gaseous MgH(OEt), name: ethoxohydridomagnesium
functional: binary-encounter-Bethe (BEB) theory on Hartree-Fock orbitals with an ωB97M-V threshold
remark: not checked against measurements
k_ion (Maxwellian electrons, k_BT = 2 eV): 2.8e-16 m³/s
k_ion (Maxwellian electrons, k_BT = 3 eV): 2.3e-15 m³/s
k_ion (Maxwellian electrons, k_BT = 5 eV): 1.4e-14 m³/s
k_ion (Maxwellian electrons, k_BT = 10 eV): 7.3e-14 m³/s

gaseous SnH2(CO), name: carbonyldihydridotin
functional: binary-encounter-Bethe (BEB) theory on G0W0 levels//ωB97X-D3(BJ)
remark: not checked against measurements
k_ion (Maxwellian electrons, k_BT = 2 eV): 6.2e-16 m³/s
k_ion (Maxwellian electrons, k_BT = 3 eV): 3.7e-15 m³/s
k_ion (Maxwellian electrons, k_BT = 5 eV): 1.8e-14 m³/s
k_ion (Maxwellian electrons, k_BT = 10 eV): 7.6e-14 m³/s

gaseous ReBr, name: rhenium monobromide
functional: binary-encounter-Bethe (BEB) theory on G0W0 levels//ωB97X-D3(BJ)
remark: not checked against measurements; a ground state's spin is unsure
k_ion (Maxwellian electrons, k_BT = 2 eV): 7e-16 m³/s
k_ion (Maxwellian electrons, k_BT = 3 eV): 4.5e-15 m³/s
k_ion (Maxwellian electrons, k_BT = 5 eV): 2.3e-14 m³/s
k_ion (Maxwellian electrons, k_BT = 10 eV): 9.8e-14 m³/s

gaseous SnMe(NH2)3, name: triamido(methyl)tin
functional: binary-encounter-Bethe (BEB) theory on G0W0 levels//ωB97X-D3(BJ)
remark: not checked against measurements
k_ion (Maxwellian electrons, k_BT = 2 eV): 5e-16 m³/s
k_ion (Maxwellian electrons, k_BT = 3 eV): 3.8e-15 m³/s
k_ion (Maxwellian electrons, k_BT = 5 eV): 2.3e-14 m³/s
k_ion (Maxwellian electrons, k_BT = 10 eV): 1.1e-13 m³/s

gaseous HfCl3(NCO), name: trichloro(isocyanato)hafnium
functional: binary-encounter-Bethe (BEB) theory on G0W0 levels//ωB97X-D3(BJ)
remark: not checked against measurements
k_ion (Maxwellian electrons, k_BT = 2 eV): 2.4e-16 m³/s
k_ion (Maxwellian electrons, k_BT = 3 eV): 2.6e-15 m³/s
k_ion (Maxwellian electrons, k_BT = 5 eV): 2.1e-14 m³/s
k_ion (Maxwellian electrons, k_BT = 10 eV): 1.2e-13 m³/s

gaseous GaMe(OSiMe3), name: methyl(trimethylsiloxo)gallium
functional: binary-encounter-Bethe (BEB) theory on G0W0 levels//ωB97X-D3(BJ)
remark: not checked against measurements
k_ion (Maxwellian electrons, k_BT = 2 eV): 6.3e-16 m³/s
k_ion (Maxwellian electrons, k_BT = 3 eV): 4.7e-15 m³/s
k_ion (Maxwellian electrons, k_BT = 5 eV): 2.9e-14 m³/s
k_ion (Maxwellian electrons, k_BT = 10 eV): 1.5e-13 m³/s

gaseous SnMe3, name: trimethyltin
functional: binary-encounter-Bethe (BEB) theory on G0W0 levels//ωB97X-D3(BJ)
remark: not checked against measurements
k_ion (Maxwellian electrons, k_BT = 2 eV): 7.7e-16 m³/s
k_ion (Maxwellian electrons, k_BT = 3 eV): 4.7e-15 m³/s
k_ion (Maxwellian electrons, k_BT = 5 eV): 2.6e-14 m³/s
k_ion (Maxwellian electrons, k_BT = 10 eV): 1.2e-13 m³/s

gaseous BMe2Br, name: bromodimethylborane
functional: binary-encounter-Bethe (BEB) theory on G0W0 levels//ωB97X-D3(BJ)
remark: not checked against measurements
k_ion (Maxwellian electrons, k_BT = 2 eV): 2.8e-16 m³/s
k_ion (Maxwellian electrons, k_BT = 3 eV): 2.5e-15 m³/s
k_ion (Maxwellian electrons, k_BT = 5 eV): 1.7e-14 m³/s
k_ion (Maxwellian electrons, k_BT = 10 eV): 9.1e-14 m³/s

gaseous Mo(CO)2(PH3), name: dicarbonyl(phosphine)molybdenum
functional: binary-encounter-Bethe (BEB) theory on G0W0 levels//ωB97X-D3(BJ)
remark: not checked against measurements
k_ion (Maxwellian electrons, k_BT = 2 eV): 1.8e-15 m³/s
k_ion (Maxwellian electrons, k_BT = 3 eV): 8.8e-15 m³/s
k_ion (Maxwellian electrons, k_BT = 5 eV): 3.9e-14 m³/s
k_ion (Maxwellian electrons, k_BT = 10 eV): 1.6e-13 m³/s

gaseous SiF2(NMe2), name: (dimethylamido)difluorosilicon
functional: binary-encounter-Bethe (BEB) theory on G0W0 levels//ωB97X-D3(BJ)
remark: not checked against measurements
k_ion (Maxwellian electrons, k_BT = 2 eV): 2.8e-16 m³/s
k_ion (Maxwellian electrons, k_BT = 3 eV): 2.1e-15 m³/s
k_ion (Maxwellian electrons, k_BT = 5 eV): 1.4e-14 m³/s
k_ion (Maxwellian electrons, k_BT = 10 eV): 7.7e-14 m³/s

gaseous Si(OMe), name: methoxosilicon
functional: binary-encounter-Bethe (BEB) theory on G0W0 levels//ωB97X-D3(BJ)
remark: not checked against measurements
k_ion (Maxwellian electrons, k_BT = 2 eV): 8.4e-16 m³/s
k_ion (Maxwellian electrons, k_BT = 3 eV): 4e-15 m³/s
k_ion (Maxwellian electrons, k_BT = 5 eV): 1.8e-14 m³/s
k_ion (Maxwellian electrons, k_BT = 10 eV): 7.1e-14 m³/s

gaseous Ti(NMe2)2(OH)2, name: bis(dimethylamido)dihydroxotitanium
functional: binary-encounter-Bethe (BEB) theory on G0W0 levels//ωB97X-D3(BJ)
remark: not checked against measurements
k_ion (Maxwellian electrons, k_BT = 2 eV): 8.2e-16 m³/s
k_ion (Maxwellian electrons, k_BT = 3 eV): 5.8e-15 m³/s
k_ion (Maxwellian electrons, k_BT = 5 eV): 3.5e-14 m³/s
k_ion (Maxwellian electrons, k_BT = 10 eV): 1.8e-13 m³/s

gaseous Mo(acac)3, name: tris(acetylacetonato)molybdenum
functional: binary-encounter-Bethe (BEB) theory on Hartree-Fock orbitals with an ωB97M-V threshold
remark: not checked against measurements
k_ion (Maxwellian electrons, k_BT = 2 eV): 1.8e-15 m³/s
k_ion (Maxwellian electrons, k_BT = 3 eV): 1.1e-14 m³/s
k_ion (Maxwellian electrons, k_BT = 5 eV): 5.9e-14 m³/s
k_ion (Maxwellian electrons, k_BT = 10 eV): 3e-13 m³/s

gaseous AuCl(PH3), name: chloro(phosphine)gold
functional: binary-encounter-Bethe (BEB) theory on G0W0 levels//ωB97X-D3(BJ)
remark: not checked against measurements
k_ion (Maxwellian electrons, k_BT = 2 eV): 5.2e-16 m³/s
k_ion (Maxwellian electrons, k_BT = 3 eV): 4e-15 m³/s
k_ion (Maxwellian electrons, k_BT = 5 eV): 2.4e-14 m³/s
k_ion (Maxwellian electrons, k_BT = 10 eV): 1.2e-13 m³/s

gaseous YH(OEt)2, name: diethoxohydridoyttrium
functional: binary-encounter-Bethe (BEB) theory on G0W0 levels//ωB97X-D3(BJ)
remark: not checked against measurements
k_ion (Maxwellian electrons, k_BT = 2 eV): 7e-16 m³/s
k_ion (Maxwellian electrons, k_BT = 3 eV): 5.1e-15 m³/s
k_ion (Maxwellian electrons, k_BT = 5 eV): 3e-14 m³/s
k_ion (Maxwellian electrons, k_BT = 10 eV): 1.5e-13 m³/s

gaseous ScH(vinyl)2, name: hydridodivinylscandium
functional: binary-encounter-Bethe (BEB) theory on G0W0 levels//ωB97X-D3(BJ)
remark: not checked against measurements
k_ion (Maxwellian electrons, k_BT = 2 eV): 6.4e-16 m³/s
k_ion (Maxwellian electrons, k_BT = 3 eV): 4.6e-15 m³/s
k_ion (Maxwellian electrons, k_BT = 5 eV): 2.6e-14 m³/s
k_ion (Maxwellian electrons, k_BT = 10 eV): 1.2e-13 m³/s